Simulation summary

Within r2SCAN, V2Al in I4/mmm is found to have a bulk resistivity × MFP, basal plane of 7.752 10⁻¹⁶ Ω m² and a ρ_0λ along c of 40.39 10⁻¹⁶ Ω m².
PdAuZn in I4mm was studied in optB88-vdW, where its bulk resistivity × MFP, basal plane equals 11.55 10⁻¹⁶ Ω m² and its ρ_0λ along c equals 9.808 10⁻¹⁶ Ω m².
Within r2SCAN, TaNiAl2 in P4/mmm is found to have a bulk resistivity × MFP, basal plane of 11.56 10⁻¹⁶ Ω m² and a ρ_0λ along c of 13.98 10⁻¹⁶ Ω m².
Within r2SCAN, tetragonal CuPt2Zn in I-4m2 is found to have a bulk resistivity × MFP, basal plane of 10.95 10⁻¹⁶ Ω m² and a ρ_0λ along c of 8.048 10⁻¹⁶ Ω m².